Calculated properties

Cs$_{4}$CaF$_{6}$ (space group R$\bar{3}$, no. 148)
functional: DFT (r2SCAN)
density: 4.06 g/cm³
cohesive energy: 4.14 eV/atom

LaCuS$_{2}$ (space group P3m1, no. 156)
functional: DFT (PBEsol)
density: 5.08 g/cm³
experiment: LaCuS2 (monoclinic, P21/c): density 5.29 g/cm³ (single crystal, directly measured density)

NbFeIr$_{2}$ (space group P4/mmm, no. 123)
functional: DFT (r2SCAN)
spin polarisation of the current, negative for the minority spin: 0.0 %
lowest plasma frequency of any direction: 4.39 eV
highest plasma frequency of any direction: 5.01 eV
resistivity times mean free path: 10.3 10⁻¹⁶ Ω m²
resistivity times mean free path, along the best axis: 9.6 10⁻¹⁶ Ω m²
resistivity times mean free path, along the worst axis: 12.0 10⁻¹⁶ Ω m²

YTa3S6 (space group P-62m), temperature: 300
functional: Boltzmann equation in PET-MAD, on a structure that the potential relaxed and DFT didn't
share of the lattice thermal conductivity that is tunnelling between modes at 300 K by the Boltzmann equation in a learned potential: 1 %
share of the heat-carrying phonons' scattering that is by four-phonon collisions at 300 K by the Boltzmann equation in a learned potential: 17 %
free path beyond which half of the heat is carried at 300 K by the Boltzmann equation in a learned potential: 72.4 nm

CaCuSi (space group P6$_{3}$/mmc, no. 194)
functional: DFT (r2SCAN)
formation energy: -0.42 eV per atom

GeWO$_{4}$ (space group C2/c, no. 15)
functional: hybrid DFT (HSE06)
calculated band gap: 3.77 eV

CaLaBe$_{2}$Si$_{2}$ (space group P$\bar{3}$m1, no. 164)
functional: DFT (r2SCAN)
formation energy: -0.50 eV per atom

Ba$_{2}$NiPdO$_{6}$ (space group P$\bar{3}$m1, no. 164)
functional: r2SCAN+U
highest vibration at Γ, without the longitudinal shift: 621 cm⁻¹
frequency of the strongest Raman line: 621 cm⁻¹
scattering efficiency of the strongest Raman line above 50 cm⁻¹: 1875.4 10⁻⁹ per cm and steradian
scattering efficiency of all the Raman lines above 50 cm⁻¹, longitudinal ones aside: 3555.3 10⁻⁹ per cm and steradian
share of the strongest Raman line in the area of all above 50 cm⁻¹, longitudinal ones aside: 53 %

TlNbOI$_{4}$ (space group C2, no. 5)
functional: hybrid DFT (HSE06)
calculated band gap: 0.99 eV

BaLaSbSe (space group F$\bar{4}$3m, no. 216)
functional: DFT (r2SCAN)
magnetic moment: 0.00 μB per atom

Ruddlesden-Popper cesium tetrachlorocadmate
functional: r2SCAN+rVV10
density: 3.74 g/cm³
energy above competing phases: -2 meV/atom
cohesive energy: 3.17 eV/atom

PbLa$_{2}$Se$_{4}$ (space group I$\bar{4}$2d, no. 122)
functional: hybrid DFT (HSE06)
magnetic moment: 0.00 μB per atom